We ran DFT (r2SCAN) on hollandite KIr₄O₈ [I4/m, No. 87] and found that its μ_Ir is 0.34 μ_B.
When CeZnAsN [R-3m, No. 166] is calculated with DFT (r2SCAN), the As 4s PDOS per atom integrated over occupied states is 1.7, the band center ε_4s − E_VBM of occupied As states is -10.87 eV, the As 4p PDOS per atom integrated over occupied states is 4.4, the band center ε_4p − E_VBM of occupied As states is -2.62 eV, the N 2p PDOS per atom integrated over occupied states is 3.7 and the band center ε_2p − E_VBM of occupied N states is -2.44 eV.
We ran DFT (r2SCAN) on Rb₃AuF₈ [P6₃mc, No. 186] and found that its Rb 4p PDOS per atom integrated over occupied states is 6.0, its band center ε_4p − E_VBM of occupied Rb states is -8.11 eV, its Au 5d PDOS per atom integrated over occupied states is 7.9, its band center ε_5d − E_VBM of occupied Au states is -7.26 eV, its F 2p PDOS per atom integrated over occupied states is 5.6 and its band center ε_2p − E_VBM of occupied F states is -3.45 eV.
When NiMnSe₂ [P-4m2, No. 115] is calculated with r2SCAN+rVV10, the V/N is 20.8 Å^3/atom.